Calculated properties

fluorinated β-Ga2O3(010) with 11.6 F/nm², reaction Ga(PMe3)* + 3 F* → Ga vacancy + GaF3(PMe3)(g) at a top Ga atom (originally bonded to 3 F and 2 O), surface area of 1.37 nm² per cell
functional: ωB97M-V//r2SCAN+rVV10
remark: not checked against measurements; the surface is metastable, as it has a lower form
energy change on desorption of the etch product: 5.60 eV

(01-12) InF3, reaction In(Me2amd)3* → In vacancy + In(Me2amd)3(g) (Me2amd = N,N'-dimethylacetamidinate) at a top In atom (originally bonded to 6 F), surface area of 1.17 nm² per cell
functional: ωB97M-V//r2SCAN+rVV10
remark: not checked against measurements; a state may be metastable; crowded by its periodic images
energy change on desorption of the etch product: 3.91 eV